elementary step CCHCHCHC* + * → CHCHCHC* + C* on Ru(10-11) | rev-vdW-DF2 (remark: not checked against measurements) | energy change of the surface reaction, each species adsorbed on its own: -0.48 eV
a-Si$_{3}$N$_{4}$ with 4.3 NH$_{2}$/nm² and 4.3 NH/nm², reaction N-H* + Ru(EtCp)2 → N-Ru(EtCp)* + EtCpH (Ru(EtCp)2 = bis(ethylcyclopentadienyl)ruthenium) at a full inhibitor layer of butylamine (bound by BuNH2 → C4H11N*; 1.7 per nm²), less one molecule per cell,, lateral cell area: 1.16 nm² | optB88-vdW//r2SCAN+rVV10 (remark: not checked against measurements; its edge-sharing tetrahedra may be unusually reactive; one patch of a glass that a learned potential made; the slab has a lower form) | energy change of reaction from isolated reactants to adsorbed products: 0.94 eV
surface reaction CHC(C)O* + O* ⟶ CC(C)O* + OH* on the Mo(111) slab | rev-vdW-DF2 (remark: not checked against measurements) | energy change of the surface reaction, each species adsorbed on its own: 1.00 eV
TiSi$_{2}$(131) surface step CH$_{2}$OH(ad) → HCHO(ad) + H(ad) (Strukturbericht C54, Si/Ti-terminated, cell edges a < b < c) | RPBE//rev-vdW-DF2 (remark: not checked against measurements) | energy change of the surface reaction, each species adsorbed on its own: -0.59 eV
the reaction CH3O* + NH3* → CH3OH* + NH2* on N-terminated ε-TaN(10-11) | r2SCAN+rVV10//rev-vdW-DF2 (remark: not checked against measurements) | energy change of the surface reaction, each species adsorbed on its own: 0.59 eV
reaction O2* → 2 O* on Si-terminated MnP-type RhSi(011) (axes b < a < c) | r2SCAN+rVV10//rev-vdW-DF2 (remark: not checked against measurements) | energy change of the surface reaction, each species adsorbed on its own: -2.54 eV
clean (2×1)-reconstructed Si$_{0.5}$Ge$_{0.5}$(001) under −2.0% epitaxial strain, matched to Si, reaction AsH3(g) → AsH2* + H* (dissociative adsorption; AsH2 goes to the Ge atom and H to the Si atom) at the two atoms of one dimer (bare Si and bare Ge), 2.36 nm² slab cell | r2SCAN+rVV10 (remark: not checked against measurements; one random arrangement of the alloy) | reaction energy relative to the separated reactants: -2.21 eV
Si(100)-(2×1), with one F on each dimer atom, etch step (*Si)2(*SiF)SiF + H(g) → (*Si)(*SiF)SiHF + *Si• (H• breaking the Si-Si back bond), 1.18 nm² cell | r2SCAN+rVV10 (remark: not checked against measurements) | reaction energy from the separated reactants to the product: -1.15 eV
bond scission in adsorbed NHNH to give 2 NH* on Cu(111) | optB88-vdW//rev-vdW-DF2 (remark: not checked against measurements) | energy change of the surface reaction, each species adsorbed on its own: -0.95 eV
amorphous SiO$_{2}$ surface with an OH density of 4.1 nm⁻², reaction O-H* + HfCl4 → O-HfCl3* + HCl at a full inhibitor layer of bis(dimethylamino)dimethylsilane (bound by SiMe2(NMe2)2 + H* → SiC4H12N* + C2H7N; 2.1 per nm²), lateral cell area: 1.45 nm² | ωB97M-V//r2SCAN+rVV10 (remark: not checked against measurements; one patch of a glass that a learned potential made; the slab has a lower form) | energy change of reaction from isolated reactants to adsorbed products: -1.09 eV | net reaction energy with reactants and products at infinite separation: -0.59 eV
surface reaction CH$_{2}$CHC(O)CHCCC* + O* ⟶ CH$_{2}$CC(O)CHCCC* + OH* on the Ir(211) slab | optB88-vdW//rev-vdW-DF2 (remark: not checked against measurements) | energy change of the surface reaction, each species adsorbed on its own: 0.37 eV
hydroxylated (-111) surface of monoclinic ZrO$_{2}$, with 4.5 bridging OH groups per nm², reaction O-[C4H12NSi]* + MoO2Cl2 → O-MoOCl2(O[C4H12NSi])* at a full inhibitor layer of bis(dimethylamino)dimethylsilane (bound by SiMe2(NMe2)2 + H* → SiC4H12N* + C2H7N; 2.3 per nm²), lateral cell area: 1.33 nm² | r2SCAN+rVV10 (remark: not checked against measurements; the reference layer relaxed to a lower form) | energy change of reaction from isolated reactants to adsorbed products: 0.12 eV
reaction Ru(cyclo[C(CHCH3)CHCHCHCH])* → Ru* + cyclo[C(CHCH3)CHCHCHCH]* on Ru/Si-terminated CsCl-type RuSi(110) | r2SCAN+rVV10//rev-vdW-DF2 (remark: this method puts whole depositions too far uphill) | energy change of the surface reaction, each species adsorbed on its own: 1.38 eV
AlH(CH$_{3}$)$_{2}$F + RhF$_{5}$ → Al(CH$_{3}$)$_{2}$F + RhHF$_{5}$ reaction with all species adsorbed on Al/Rh-terminated RhAl(110) | r2SCAN+rVV10//rev-vdW-DF2 (remark: this method puts whole depositions too far uphill; a pose with a barely broken bond is lower; the surface itself rearranges) | energy change of the surface reaction, each species adsorbed on its own: 1.59 eV
the reaction Mo(CO)6* → Mo(CO)5* + CO* on Si-terminated tetragonal MoSi2(112) | optB88-vdW//rev-vdW-DF2 (remark: this method puts whole depositions too far uphill) | energy change of the surface reaction, each species adsorbed on its own: -0.44 eV
the reaction CH3CH(CH)CH3* → CH3CH(C)CH3* + H* on Al/Ni-terminated NiAl(110) | optB88-vdW//rev-vdW-DF2 (remark: not checked against measurements) | energy change of the surface reaction, each species adsorbed on its own: -0.29 eV
disordered RuO2 layer on Ru(0001), with 3.8 OH per nm² (a model of ruthenium's native oxide), reaction aniline → NHPh* + H* (by N-H scission), 1.57 nm² cell | optB88-vdW//r2SCAN+rVV10 (remark: not checked against measurements; its electronic state is in doubt; one patch of a glass that a learned potential made) | reaction energy to the adsorbed products relative to the separated reactants (annealed surface): -0.87 eV
cleavage of adsorbed TiNF$_{2}$ into adsorbed TiF$_{2}$ and one N adatom on the (N,Ti)-terminated (100) face of TiN | rev-vdW-DF2 (remark: this method puts whole depositions too far uphill) | energy change of the surface reaction, each species adsorbed on its own: 2.51 eV
dissociation of Co(CH$_{2}$CHCH$_{2}$)(CO)* into Co(CO)* and CH$_{2}$CHCH$_{2}$* on the Co/Si-terminated CoSi(100) surface precovered with 12.8 Si atoms per nm², simulation cell of 1.17 nm² in the surface plane | r2SCAN+rVV10//rev-vdW-DF2 (remark: this method puts whole depositions too far uphill; the surface itself rearranges; the slab's lower magnetic state isn't used) | energy change of the surface reaction, each species adsorbed on its own: -0.85 eV
C2* → 2 C* on the Pt(111) surface | optB88-vdW//rev-vdW-DF2 (remark: not checked against measurements) | energy change of the surface reaction, each species adsorbed on its own: -1.21 eV
decomposition of chemisorbed or physisorbed CH$_{3}$NH to surface-bound CH$_{3}$N and H on Al/Sc-terminated Al$_{3}$Sc(111) | RPBE//rev-vdW-DF2 (remark: not checked against measurements) | energy change of the surface reaction, each species adsorbed on its own: -0.50 eV
cyclo[C(CH$_{2}$CH$_{3}$)(O)CHCCHCH]* + O* → cyclo[C(CH$_{2}$CH$_{3}$)(O)CCCHCH]* + OH* on Rh(211) | r2SCAN+rVV10//rev-vdW-DF2 (remark: not checked against measurements; the slab's lower magnetic state isn't used) | energy change of the surface reaction, each species adsorbed on its own: -0.39 eV
H atom transfer from adsorbed TiHCl$_{3}$ to the Al-terminated Al$_{3}$Ti(110) surface, leaving TiCl$_{3}$* | r2SCAN+rVV10//rev-vdW-DF2 (remark: this method puts whole depositions too far uphill; may include the slab's own magnetism) | energy change of the surface reaction, each species adsorbed on its own: 0.30 eV
scission of surface-bound Al(CH$_{3}$)Cl into surface-bound AlCl and CH$_{3}$ on W(110) | r2SCAN+rVV10//rev-vdW-DF2 (remark: this method puts whole depositions too far uphill; a bond is so stretched that an adsorbate may be little more than its pieces) | energy change of the surface reaction, each species adsorbed on its own: -0.36 eV
fivefold site on the (01-12) surface of GaF$_{3}$, ligand transfer F* + BCl3 → Cl* + BFCl2, which hands Cl to a top Ga atom (originally bonded to 5 F), lateral cell area of 2.01 nm² | rev-vdW-DF2//r2SCAN+rVV10 (remark: not checked against measurements; the ligand ends on another atom) | reaction energy ΔE = E(separated products) − E(separated reactants): -0.79 eV | reaction energy of the product desorption step: -0.01 eV
H atom transfer from adsorbed CH$_{2}$OH to the Al-terminated Al$_{3}$Ta(110) surface, leaving CHOH* | rev-vdW-DF2 (remark: not checked against measurements) | energy change of the surface reaction, each species adsorbed on its own: 1.07 eV
amorphous SiCN:H with a hydrogen content of 39 at.% (simulation cell Si$_{36}$N$_{22}$C$_{28}$H$_{54}$), reaction Si-CH3 + HF → Si-F + CH4 of one molecule with one Si-CH3 bond, scission of one 1.85 Å bond chosen for its low-energy product, with 2 N and 2 C around the attacked silicon and 3 H and 1 Si around the leaving carbon, whose other bonds lie 108°, 110° and 114° from it | rev-vdW-DF2 on r2SCAN+rVV10 geometries (remark: the same calculation in r2SCAN+rVV10 missed its lab check on reaction energies; the glass is a bond-switching model) | ΔE$_{rxn}$ (vs. free molecule + empty glass, by-product removed to the gas phase, negative = favourable): -2.09 eV
H atom transfer from adsorbed CH$_{3}$CH$_{2}$C to the Al-terminated RuAl(100) surface, leaving CH$_{3}$CHC* | RPBE//rev-vdW-DF2 (remark: not checked against measurements) | energy change of the surface reaction, each species adsorbed on its own: 0.09 eV
H atom transfer from adsorbed CH$_{2}$OH to the Si-terminated NiSi$_{2}$(111) surface, leaving HCHO* | r2SCAN+rVV10//rev-vdW-DF2 (remark: not checked against measurements) | energy change of the surface reaction, each species adsorbed on its own: -0.24 eV
amorphous HfO$_{2}$ surface with an OH density of 6.7 nm⁻², reaction Hf(NEtMe)4 → HfC12H32N4(H)* (in which the surface's O-H bond parts, with what it took from the surface in brackets; Hf(NEtMe)4 = tetrakis(ethylmethylamido)hafnium) at a full inhibitor layer of trimethoxy(propyl)silane (bound by Si(nPr)(OMe)3 + H* → SiC5H13O2* + CH4O; 2.5 per nm²), lateral cell area: 1.19 nm² | rev-vdW-DF2//r2SCAN+rVV10 (remark: not checked against measurements; one patch of a glass that a learned potential made; other bonds change too) | energy change of reaction from isolated reactants to adsorbed products: 0.42 eV
reaction AlCpCl2* → AlCpCl* + Cl* on Al-terminated γ-TiAl(110) | rev-vdW-DF2 (remark: this method puts whole depositions too far uphill) | energy change of the surface reaction, each species adsorbed on its own: 0.16 eV
amorphous SiBCN containing 8 atomic percent hydrogen (modeled as Si$_{28}$B$_{24}$N$_{54}$C$_{8}$H$_{10}$), reaction B-C + H2 → B-H + H-C of one molecule with one B-C bond, at one 1.42 Å bond picked for a low product, with the attacked B bonded to 1 N and 1 C, and the leaving C to 1 B and 2 Si at angles of 117° and 125° to the bond | PBE0-D3(BJ) on r2SCAN+rVV10 geometries (remark: the same calculation in r2SCAN+rVV10 missed its lab check on reaction energies; the glass is a bond-switching model; other bonds change too; this glass's gap and easiest reactions may be those of defects; the attacked bond doesn't fully break) | E(product) − E(empty glass) − E(free molecule): -1.52 eV